{"formula": "F2 adsorbed on hydroxylated monoclinic HfO2(-111), with 2.3 terminal OH and 2.3 bridging OH per nm²", "case": "coverage 0.76 per nm², reacted: split into 2 × F (on Hf), 1 F-F bond opened", "xc": "ωB97M-V//r²SCAN+rVV10", "remark": "not checked against measurements; other products may be lower", "reactive adsorption energy from the gas (negative if exothermic) [eV]": -4.61}
{"formula": "MeCHO adsorbed on α-cristobalite SiO2(101) with 2.4 OSiMe3 and 2.4 OH per nm²", "case": "coverage 0.61 per nm², reacted: C3H7O (with CH3 from the surface, on Si)", "xc": "ωB97M-V//r²SCAN+rVV10", "remark": "not checked against measurements; one of several forms of this termination; other products may be lower", "reactive adsorption energy from the gas (negative if exothermic) [eV]": -1.96}
{"formula": "NH2 on Si(111) terminated by one CH3 group per surface Si atom", "case": "coverage 0.87 per nm², reacted: its N on 2 Si, inserted into a surface bond, and in the surface 1 Si-Si bond opened", "xc": "r²SCAN+rVV10", "remark": "not checked against measurements; electrons probably enter the slab's conduction band, so it's sensitive to the cell and method; other products may be lower", "reactive adsorption energy from the gas (negative if exothermic) [eV]": -0.70}
{"formula": "HfBr4 on non-crystalline Si3N4 with surface densities of 4.3 NH2 and 4.3 NH per nm²", "case": "coverage 0.86 per nm², reacted: split into HfBr3 (on N) and Br (on Si), 1 Br-Hf bond opened", "xc": "HSE06-D3//r²SCAN+rVV10", "remark": "not checked against measurements; one small patch, and a learned potential made the glass; the surface is metastable, as it has a lower form; other products may be lower", "reactive adsorption energy from the gas (negative if exothermic) [eV]": -2.62}